Mo3V4 (0001) in R-3m (thickness t = 18.6 Å) was studied in LDA, where its work function equals 3.60 eV.
Within PBEsol, the (010) surface of Ca3Pd2Au in Cmmm (14.8 Å film) is found to have a work function of 2.78 eV.
Within PBEsol, CdO (10-10) in P6_3/m (thickness t = 4.9 Å) is found to have a work function of 4.53 eV.
Pt3IrSb8 (0001) in R-3 (thickness t = 3.7 Å) was studied in r2SCAN, where its work function equals 4.58 eV.
AlHf6As2 (10-10) in P-62m (thickness t = 18.8 Å) was studied in r2SCAN+SOC, where its work function equals 3.72 eV.
SnRh6Mg5 (010) in Cmmm (thickness t = 13.1 Å) was studied in HSE06, where its work function equals 4.28 eV.
SnY2C (11-20) in P6_3/mmc (thickness t = 3.6 Å) was studied in r2SCAN (remark: doubtful), where its work function equals 2.59 eV.
Within LDA, NiPd5 (101) in P4/mmm (thickness t = 10.6 Å) is found to have a work function of 5.18 eV.
Within PBEsol, PdFeP (100) in P4/nmm (thickness t = 5.4 Å) is found to have a work function of 4.87 eV.
Within HISS, Al5CuRh4 (101) in P4/mmm (thickness t = 11.6 Å) is found to have a work function of 3.73 eV.
Within r2SCAN+rVV10, Pt2MnSc (100) in I4/mmm (thickness t = 4.1 Å) is found to have a work function of 4.11 eV.
The (001) surface of Ti3V in Cmcm (8.5 Å film) was studied in HSE06, where its work function equals 4.09 eV.